According to MACE-MPA-0 (machine-learned potential), AlIn2GaO6 (R3, No. 146) has a compression modulus of 180 GPa.
According to MACE-MPA-0 (machine-learned potential), In3GaAl2Sb6 (P-4m2, No. 115) has a compression modulus of 46 GPa.